Computed values

InAlAsSb in Pmm2, #25 was studied in GGA-PBE, where its computed energy gap between occupied and unoccupied states equals 0.049 eV.
chalcopyrite copper indium telluride was studied in MS2, where its computed energy gap between occupied and unoccupied states equals 0.120 eV.
Within PBE+D3, a neutral Cd interstitial in Cd3SSeTe in P3m1 (24-atom cell) is found to have a computed energy gap between occupied and unoccupied states of 0.000 eV.
A substitutional P dopant in a sheet of C (carbon) (1 out of 32) was studied in GGA-PBEsol, where its computed energy gap between occupied and unoccupied states equals 0.118 eV.
Te substituting for I in AgO4I in I-42m (under -1% of biaxial strain in the (001) plane (on the ordered crystal's own axes), 25% Te) was studied in PBEsol+D3(BJ), where its computed energy gap between occupied and unoccupied states equals 0.000 eV.
Within LDA, a neutral N self-interstitial in ordered Sc₀.₈Al₀.₂N in C2/m, #12 (supercell size: 30 atoms) is found to have a computed energy gap between occupied and unoccupied states of 0.000 eV.
A neutral C vacancy (site 8 of 8) in SnSi7C8 in Cm (32-atom cell) was studied in HSE06@PBE (remark: doubtful), where its computed energy gap between occupied and unoccupied states equals 0.244 eV.
Within GFN1-xTB (tight binding), ordered Sn₀.₁₂₅Si₀.₃₇₅Ge₀.₅ in Pm, #6 is found to have a computed energy gap between occupied and unoccupied states of 0.000 eV.
Within LDA, Ge on the In site in hexagonal indium(III) nitride (1 out of 18) is found to have a computed energy gap between occupied and unoccupied states of 0.000 eV.
A neutral In-on-As antisite in In4Sb3As in P-43m (32-atom cell) was studied in GGA-PBEsol, where its computed energy gap between occupied and unoccupied states equals 0.000 eV.
Within HSEsol, Cu on the Zn site (site 1 of 2) in MgCdZnO₃ in P3m1, #156 (x_Cu = 25%) is found to have a computed energy gap between occupied and unoccupied states of 0.036 eV.
Within GGA-PBEsol, Se on the N site (site 1 of 6) in In₅AlN₆ in P3m1, #156 (1 out of 18) is found to have a computed energy gap between occupied and unoccupied states of 0.000 eV.
chalcopyrite cadmium tin arsenide was studied in GGA-PBEsol, where its computed energy gap between occupied and unoccupied states equals 0.000 eV.
S on the Cl site in Li₂ZnCl₄ (dilithium tetrachlorozincate) in I4₁/amd, #141 (1 out of 16) was studied in PBE0, where its computed energy gap between occupied and unoccupied states equals 0.000 eV.
Neutral antisite Sb on the Al sublattice in B3 aluminum antimonide (supercell size: 54 atoms) was studied in GGA-PBEsol, where its computed energy gap between occupied and unoccupied states equals 0.127 eV.
Cl on the Br site in K₂PdBr₄ (potassium tetrabromopalladate) in P4/mmm, #123 (1 out of 16) was studied in HSEsol, where its computed energy gap between occupied and unoccupied states equals 2.593 eV.
Neutral antisite Cu on the W sublattice (6-fold site) in CuGaW₂O₈ in P2, #3 (supercell size: 24 atoms) was studied in HSE, where its computed energy gap between occupied and unoccupied states equals 0.000 eV, its cell spin magnetic moment equals 1 μB and its largest on-site spin moment equals 1.091 μB.
As substituting for S (site 1 of 3) in TiSnS3Se in P3m1 (16.7% As) was studied in LDA, where its computed energy gap between occupied and unoccupied states equals 0.000 eV.
Cd on the In site (next to 2 As and 2 P) in ordered InP₀.₂₅As₀.₇₅ in P4̄m2, #115 (1 out of 16) was studied in LDA, where its computed energy gap between occupied and unoccupied states equals 0.000 eV.
Within PBE+D3(BJ), S substituting for Se in Cd2SeTe in P3m1 (1 in 9) is found to have a computed energy gap between occupied and unoccupied states of 0.176 eV.
Ga6Al12P3Si2As13 in P31m (close pair) was studied in GGA-PBE, where its computed energy gap between occupied and unoccupied states equals 0.000 eV.
Within PBEsol+D3, In3Al2AsSb4 in Cm is found to have a computed energy gap between occupied and unoccupied states of 0.000 eV.
H₂CoO₂ in C2/m, #12 was studied in HSEsol, where its computed energy gap between occupied and unoccupied states equals 3.629 eV and its largest on-site spin moment equals 2.644 μB.
Within HSE06@PBE, Au substituting for Mg (site 3 of 3) in Mg2ZnO3 in P-6m2 (1 in 16) is found to have a computed energy gap between occupied and unoccupied states of 1.722 eV, a cell spin magnetic moment of 1 μB and a largest on-site spin moment of 0.430 μB.
MgCuP in Pnma, #62 was studied in LDA+U, where its computed energy gap between occupied and unoccupied states equals 0.088 eV.
Neutral antisite Te on the Sn sublattice in SnZnSeTe in R3m, #160 (supercell size: 28 atoms) was studied in LDA, where its computed energy gap between occupied and unoccupied states equals 0.186 eV.
Within HSE, Te on the I site in vacancy-ordered double perovskite cesium hexaiodoplatinate (x_Te = 16.7%) is found to have a computed energy gap between occupied and unoccupied states of 0.000 eV, a cell spin magnetic moment of 1 μB and a largest on-site spin moment of 0.494 μB.
Within AM05, a neutral Si vacancy (site 1 of 2) in SnSi₆Ge₇ in R3, #146 (supercell size: 28 atoms) is found to have a computed energy gap between occupied and unoccupied states of 0.000 eV.
Within rVV10, a neutral W vacancy (site 1 of 2) in WMoSe2Te2 in P3m1 (36-atom cell) is found to have a computed energy gap between occupied and unoccupied states of 0.000 eV.
Within rev-vdW-DF2, a neutral Ge interstitial in GeSb2SeTe3 in R3m (28-atom cell) is found to have a computed energy gap between occupied and unoccupied states of 0.000 eV.
Within GGA-PBE, Sr on the Ba site (4-fold site) in Ba₂Ge in Pnma, #62 (x_Sr = 12.5%) (remark: doubtful: the k-points may have missed a band edge, or a crossing of bands) is found to have a computed energy gap between occupied and unoccupied states of 0.060 eV.
Sb on the Te site (site 3 of 3) in ordered La₂S₁.₅Te₁.₅ in Cm, #8 (1 out of 9) was studied in r2SCAN0+D4, where its computed energy gap between occupied and unoccupied states equals 1.233 eV, its cell spin magnetic moment equals 1 μB and its largest on-site spin moment equals 0.426 μB.